La3Pt2NiIn3 [P-62m], (10-10) surface plane, t_film = 13.1 Å by HSE06 -> E_vac − EF 2.8 eV
CaFe2Si2 [I4/mmm], (101) surface plane, t_film = 3.6 Å by PBEsol -> total magnetic moment per atom 0.7 μB per atom
cobalt sulfarsenide [Pmn21], (010) surface plane, t_film = 13.6 Å by r2SCAN -> specific surface energy 1.9 J/m2
Cs2TlAs [Amm2] by HLE16 -> me* 0.98 m₀
ordered MnP0.25Sb0.625As0.125 [Cm] by PBEsol -> DOS within ~0.4 eV of EF 0.670 states/eV per atom, spin polarisation of the electronic states near the Fermi level -33.22 %, maximum spin magnetic moment on a single atom 2.207 Bohr magnetons, mixing energy relative to Mn4PAs3 and Mn4PSb3 in the Pm structure 27.64 meV atom⁻¹
Nb4Au [C2/m], (001) surface plane, t_film = 21.7 Å by HSEsol -> E_vac − EF 3.7 eV
Li3Tl [Fm-3m], neutral Li vacancy (next to 8 Li), 32-site supercell by r2SCAN -> average outward displacement of the defect's nearest neighbors -0.137 Å, max. displacement of host atoms 0.137 Å
Si4C3Ge [Pm] by r2SCAN -> DOS within ~0.4 eV of EF 0.083 states/eV per atom
Sn2PtS5Se [Cm], two-dimensional crystal, 1-layer-thick film by r²SCAN+D3(BJ) -> energy of cleavage 0.3 J/m2
AgHg2BS4 [Pmn21], Se substituting for S (site 3 of 3), 1 in 16 by r2SCAN -> substitution energy 0.2 eV
niobium oxide arsenate [P4/n], Sn replacing Nb, 1 of 4 replaced by SCAN0 -> calculated gap between the highest occupied and lowest unoccupied levels 3.292 eV, total magnetization of the cell 1 Bohr magnetons, maximum spin magnetic moment on a single atom 0.775 Bohr magnetons
PdPtSb2 [P-3m1], Sn replacing Sb, 1 of 18 replaced by mBEEF (remark: doubtful: it includes the strain energy of another functional's geometry) -> substitution energy -0.2 eV
Mg2SbAsSe6 [R3] by LDA (remark: doubtful) -> orientationally averaged effective hole mass (harmonic average) 0.407 m₀
NbV3O8 [Cm], Fe replacing vanadium (site 2 of 3), with 11.1% iron by HSE06 -> DOS within ~0.4 eV of EF 0.000 states/eV per atom, total magnetization of the cell 15 Bohr magnetons, maximum spin magnetic moment on a single atom 4.085 Bohr magnetons
CaIrCoSi2 [I-4m2] by PET-OMat-S (machine-learned potential) -> formation energy per atom -0.8 eV/atom
RuAl2 [Fddd], (100) surface, 10.6 Å film by r2SCAN -> E_vac − EF 4.6 eV